Computed values

TiV₂WN₄ in P3m1, trigonal, on the lattice of TiTa2WN4 / r²SCAN / mean NN distance 2.151 Å / mean distance d_avg of the 6 nearest atoms from the V site 2.172 Å
LaOsH6 in R-3m, on the lattice of ThOsH6 / r²SCAN / mean NN distance 1.790 Å / mean distance d_avg of the 12 nearest atoms from the La site 2.515 Å
MgGa2SiP4 in I-42m, on the lattice of MgGa2SiAs4 / r²SCAN / mean NN distance 2.399 Å / mean distance d_avg of the 4 nearest atoms from the P site 2.472 Å
NbN in Pm-3m, on the lattice of NbO / r²SCAN / mean NN distance 2.109 Å / mean distance d_avg of the 4 nearest atoms from the N site 2.109 Å
La₂CN₂O₂ in P-3m1, trigonal, on the lattice of Y2CN2O2 / r²SCAN / mean NN distance 1.808 Å / mean distance d_avg of the 7 nearest atoms from the La site 2.387 Å
Li₁₀N₃Br in P-6m2, hexagonal, +2% biaxial strain in the (0001) plane, other dimensions held / HSE06 / mean NN distance 2.051 Å / distance from bromine to the closest atom in its first coordination shell 2.917 Å / largest Br–ligand distance in the first coordination shell 2.917 Å
3R-TaSe₂, +4.5% shear strain between [1-100] and [11-20] / r2SCAN+D3(BJ) / mean NN distance 2.572 Å / distance from selenium to the closest atom in its first coordination shell 2.571 Å / largest Se–ligand distance in the first coordination shell 2.610 Å
TaTiN₂ in P321, trigonal, on the lattice of TaMoN2 / r²SCAN / mean NN distance 2.059 Å / average distance from the Ti site to the atoms in its nearest-neighbour shell 2.122 Å
Zr₄RhCu in Cmmm, orthorhombic, on the lattice of Ti4RhCu / r²SCAN / mean NN distance 2.640 Å / mean distance d_avg of the 14 nearest atoms from the Zr site 2.900 Å
TaZr2Mn in Immm, on the lattice of TaNb2Mn / r²SCAN / mean NN distance 2.630 Å / mean distance d_avg of the 14 nearest atoms from the Zr site 2.953 Å
TlPbTeBr in R3m, rhombohedral, on the lattice of TlPbTeCl / r²SCAN / mean NN distance 3.204 Å / mean distance d_avg of the 6 nearest atoms from the Br site 3.296 Å
PdB in Cmcm, orthorhombic, on the lattice of NiB / r²SCAN / mean NN distance 1.922 Å / mean distance d_avg of the 7 nearest atoms from the Pd site 2.153 Å